Simulation summary

At the PET-OMat-S (machine-learned potential) level, Zn₄MgSSe₄ (R3m) shows a softest optical mode frequency at q = 0 (negative if unstable) of 34.60 cm-1, a Tr(κ_L)/3 at 300 K of 10.11 W m-1 K-1, a lattice contribution to the thermal conductivity normal to the c axis at 300 K of 10.93 W m-1 K-1, a c-axis lattice thermal conductivity at 300 K of 8.450 W m-1 K-1 and an isotopically pure lattice thermal conductivity κ_pure at 300 K, averaged over x, y and z of 10.51 W m-1 K-1.
At the DFT (r2SCAN) level, AgZn3InSe5 (P1) shows a softest optical mode frequency at q = 0 (negative if unstable) of 37.01 cm-1.
According to DFT (PBEsol), sodium thioarsenate (Pmn2₁) (keeping the Ag₃AsS₄ lattice) has a softest optical mode frequency at q = 0 (negative if unstable) of 44.97 cm-1.
At the DFT (PBEsol) level, NiPtNb₂ (I4/mmm) shows a softest optical mode frequency at q = 0 (negative if unstable) of 139.3 cm-1, a phonon-induced electrical resistivity parallel to the basal plane at 300 K of 12.49 uOhm cm, a c-axis electron-phonon resistivity at 300 K of 11.84 uOhm cm, a λ_ep of 0.410 and an average distance an electron travels between collisions at 300 K of 6.782 nm.